1. boron arsenide (F4̄3m), under equibiaxial tensile strain in the (100) plane, relaxed along the normal: DFT-r2SCAN out-of-plane strain at 24% biaxial strain -16.6 %, out-of-plane strain at 26% biaxial strain -19.2 %, out-of-plane strain at 28% biaxial strain -23.4 %